DFT-HSE06 run on In2O6Sr3 (I4/mmm), biaxially strained by -1.5% in the (001) plane finished: calculated smallest direct gap = 3.381 eV